Calculated properties

DFT-r2SCAN gives F_O in amorphous In-Zn oxide (In:Zn = 2:1) (at an O site originally bonded to In at 2.05 Å, In at 2.10 Å, In at 2.20 Å, In at 2.34 Å) (remark: a learned potential made the glass; not checked against measurements; one site in one model) a ΔE for filling V_O with ½F2 (q = 0 → +1, E_F = E_CBM, negative if favorable) of -5.41 eV and a ΔE for filling V_O with ½F2 (q = +2 → +1, E_F = E_CBM, negative if favorable) of -3.50 eV.

LAK ΔSCF on r²SCAN geometries gives a Hf atom (bonded to 5 O at 2.00 to 2.14 Å and 1 F at 2.06 Å; bonded to the added F; 3.1 Å into the amorphous HfO2 from the electrode's outer plane) at interstitial F (2.5 Å into the amorphous HfO2 from the electrode's outer plane) in a stack of sandwich of non-crystalline HfO2 between TiN(001) slabs (oxygen content raised by 5.2 atoms per nm²) (remark: atoms' shifts narrowly missed their lab check; one small model of the interface; the stack has a lower, rebuilt form; includes a wider rearrangement of the stack; atoms move off their sites; the shift's zero is unsure by a few tenths of an eV; the frozen core made Hf's shifts 21% too large in test molecules) a Hf 4f XPS peak shift toward higher binding energy relative to the mean line of defect-free a-HfO2 at 3–5.5 Å from the metal of -0.10 eV.